DFT results

optB88-vdW//r2SCAN+rVV10 predicts that the reaction O-H* + HfCl4 → O-HfCl3* + HCl on amorphous Al2O3 surface with an OH density of 7.2 nm⁻² (in-plane cell area 1.11 nm²) (remark: r2SCAN+rVV10 missed its lab check on barriers; one patch of a glass that a learned potential made; other bonds change too; the saddle may be that of another motion; the slab has a lower form) has a transition-state level, with the zero of energy at the separated reactants of -1.52 eV.
rev-vdW-DF2//r2SCAN+rVV10 gives the reaction Ru(dmbd)(CO)3 → Ru(dmbd)(CO)2* + CO* (Ru(dmbd)(CO)3 = tricarbonyl(2,3-dimethylbutadiene)ruthenium) at a full inhibitor layer of butanethiol (bound by BuSH → C4H9S* + ½ H2; 5.7 per nm²) on Ru(0001) (clean surface) (in-plane cell area 1.57 nm²) (remark: not checked against measurements; other bonds change too; the inhibitors move aside, over an unknown barrier; the top may be a constrained point on the way into the layer) a transition-state level, with the zero of energy at the separated reactants of 3.79 eV.